Simulation summary

Hf on the Nb site (site 3 of 3) in 4Ha-niobium(IV) selenide (1 in every 12 substituted) was studied in BEEF-vdW (remark: doubtful: it includes the strain energy of another functional's geometry), where its energy of substitution equals -0.60 eV. Within PBEsol, Mo substituting for Sc (site 1 of 3) in Sc4InBiO (space group P21/m) (1 in 16) is found to have an energy of substitution of 3.18 eV. Rh on the Co site in Mg-Ir-Co-Al compound MgIrCoAl (space group F$\bar{4}$3m) (1 in every 8 substituted) was studied in PET-OMat-S (machine-learned potential), where its energy of substitution equals -1.15 eV. Y on the Zr site (site 4 of 4) in strontium zirconium oxide (Sr$_{4}$Zr$_{4}$O$_{11}$) (space group P1) (1 in every 8 substituted) was studied in r2SCAN, where its energy of substitution equals -0.37 eV. Within vdW-DF2, Al substituting for Sn in Mo3SnS6Se2 (space group P3m1) (1 in 4) (remark: doubtful: it includes the strain energy of another functional's geometry) is found to have an energy of substitution of -2.84 eV. Within r2SCAN+D3(BJ)-ATM+SOC, As substituting for Se (site 4 of 4) in TaW3S4Se4 (space group Cm) (1 in 8) (remark: doubtful: it includes the strain energy of another functional's geometry) is found to have an energy of substitution of 1.79 eV. Ti on the Hf site in Sc-Hf-Zr compound ScHfZr$_{6}$ (space group Amm2) (1 in every 4 substituted) was studied in r2SCAN, where its energy of substitution equals 0.22 eV. Within MACE-MPA-0 (machine-learned potential), Sr substituting for Ba in BaN6 (space group P21/m) (1 in 4) is found to have an energy of substitution of 0.09 eV. Ga on the Hg site (site 2 of 2) in Hg$_{2}$GeSe$_{4}$ (space group I$\bar{4}$) (1 in every 10 substituted) was studied in r2SCAN, where its energy of substitution equals -0.18 eV. Within r2SCAN, Cd substituting for Al in Zr2InAl (space group I4/mmm) (1 in 8) is found to have an energy of substitution of 0.54 eV. Within TM, Sr on the La site in La-Ni-Al compound LaNi$_{2}$Al$_{3}$ (space group P6/mmm) (1 in every 9 substituted) (remark: doubtful: it includes the strain energy of another functional's geometry) is found to have an energy of substitution of 1.37 eV. Sn substituting for Al (12-fold site) in Co5Al6 (space group C2/m) (1 in 18) was studied in SevenNet-0 (machine-learned potential), where its energy of substitution equals 0.93 eV.